Within WC, MgCuAg [Imma] is found to have a ΔE_f of -0.1 eV atom⁻¹.
WMo3S8 [Pm] was studied in SevenNet-l3i5+D3(BJ) (machine-learned potential), where its bulk modulus B equals 67 GPa.
GaInSb2 [Pmn21, orthorhombic] was studied in DFT-PBE, where its volume equals 33 Å³ per atom.
Experiment gives SiO2 (amorphous) an ionisation energy of 9.4 eV. The (001) surface of stishovite (SiO2) [P42/mnm] (6.7 Å film) was studied in DFT-PBEsol, where its valence band maximum below the vacuum level equals 6.9 eV.
Within DFT-HSE06, Zn2PI [R3m, rhombohedral] is found to have a computed largest E_g near the Fermi energy of 1.746 eV and a computed occupied-unoccupied gap of 1.746 eV.
NbCu3Se2S2 [Cmm2, orthorhombic] was studied in DFT-PBE, where its ρ equals 4.707 g/cc, its average distance from each atom to its closest neighbor equals 2.367 angstrom, its a-axis length equals 7.824 angstrom, its lattice constant b equals 8.102 angstrom, its lattice constant c equals 5.627 angstrom and its average nearest-neighbor distance around S (CN = 4) equals 2.344 angstrom.
Within DFT-PBEsol, a film with its surfaces parallel to the (0001) planes of titanium (Ti) (around 12 angstroms thick, outermost titanium swapped out for copper) is found to have an electron work function of 3.7 eV.
Al4VNbSc2Sb4 [C222, orthorhombic] was studied in LAK (remark: doubtful: it includes the strain energy of another functional's geometry), where its ΔE_f equals -0.1 eV atom⁻¹.
A film with its surfaces parallel to the (110) planes of V2CB (t_film ≈ 8 Å, surface ∥ parent {100}_cubic, outermost V → Ti) was studied in DFT-PBEsol, where its electron work function equals 4.6 eV.
Within r²SCAN+rVV10, a neutral Cd-on-Sr antisite in Na2SrCdSb2 [Pmc21] (24-atom cell) is found to have a computed largest E_g near the Fermi energy of 0.563 eV and a computed occupied-unoccupied gap of 0.563 eV.
Within MACE-MPA-0 (machine-learned potential), Sn2SSe [Pmn21] is found to have a volume of 27 Å³ per atom.
Within MACE-MPA-0 (machine-learned potential), a neutral Sn vacancy in alpha-PbO2-type SnO2 [Pbcn] (48-atom cell, O-rich) is found to have a formation enthalpy of 5.2 eV.